Calculated properties

Q: What does r2SCAN+rVV10 give for MoF6 adsorbed on β-Si3N4(0001) with 6.0 OH and 6.0 NH per nm² (coverage 0.67 per nm², intact) (remark: the surface is metastable, as it has a lower form; a bond of the surface opens)?
A: The shortest Mo-O bond length between adsorbate and surface is 1.90 Å, the d_min(H···F) for N-H···F hydrogen bonds donated by the surface is 1.99 Å and the largest change in Mo-F bond length on adsorption is 0.141 Å.

Q: What does vdW-DF2 give for MoCl5 on Ir(111) with one fcc-hollow O per four surface Ir atoms in a (2×2) arrangement (not dissociated, surface concentration 0.98E14 cm-2) (remark: at best metastable, as a reacted form is lower in r2SCAN+rVV10; a bond of the surface opens)?
A: The shortest Mo-O bond length between adsorbate and surface is 1.79 Å.

Task: estimate the rev-vdW-DF2 result for MoCl5/(2×2)-O/Ru(0001) with a quarter monolayer of hcp-site O (not dissociated, surface concentration 0.99E14 cm-2) (remark: at best metastable, as a reacted form is lower in r2SCAN+rVV10).
Answer: shortest Mo-O bond length between adsorbate and surface 2.04 Å

Task: estimate the r2SCAN+rVV10 result for amorphous Al2O3 bearing 7.2 OH per nm², with adsorbed MoCl5 (not dissociated, surface concentration 0.90E14 cm-2) (remark: one small patch, and a learned potential made the glass; the surface is metastable, as it has a lower form).
Answer: shortest Mo-O bond length between adsorbate and surface 2.09 Å, d_min(H···Cl) for O-H···Cl hydrogen bonds donated by the surface 2.26 Å and largest change in Mo-Cl bond length on adsorption 0.139 Å

Task: estimate the r2SCAN+rVV10 result for MoO2Cl2 on Si(100)-(2×1) bearing an OH–H pair on every dimer in the same-side (non-alternating) arrangement along the row (not dissociated, surface concentration 0.85E14 cm-2) (remark: at best metastable, as a reacted form is lower in r2SCAN+rVV10).
Answer: shortest Mo-O bond length between adsorbate and surface 2.26 Å, shortest O-H···O hydrogen bond length, from surface H to acceptor O 1.90 Å, largest change in Mo-Cl bond length on adsorption 0.072 Å and largest change in Mo-O bond length on adsorption 0.019 Å

Q: What does r2SCAN+rVV10 give for Mo(NtBu)2(NMe2)2 adsorbed on dried amorphous SiO2, with strained, exposed Si and 1.4 free OH per nm² (not dissociated, surface concentration 0.34E14 cm-2) (remark: one small patch, and a learned potential made the glass; the surface is metastable, as it has a lower form)?
A: The shortest Mo-O bond length between adsorbate and surface is 2.09 Å, the shortest N-Si bond length between adsorbate and surface is 1.86 Å, the largest change in Mo-N bond length on adsorption is 0.265 Å, the largest change in C-N bond length on adsorption is 0.043 Å and the largest change in C-H bond length on adsorption is -0.012 Å.

Task: estimate the r2SCAN+rVV10 result for Mo(NtBu)2(NMe2)2 adsorbed on W(110), with half a layer of O in threefold hollows (2×1) (not dissociated, surface concentration 0.59E14 cm-2).
Answer: shortest Mo-O bond length between adsorbate and surface 2.27 Å, shortest N-W bond length between adsorbate and surface 2.33 Å, largest change in Mo-N bond length on adsorption 0.213 Å and largest change in C-N bond length on adsorption 0.039 Å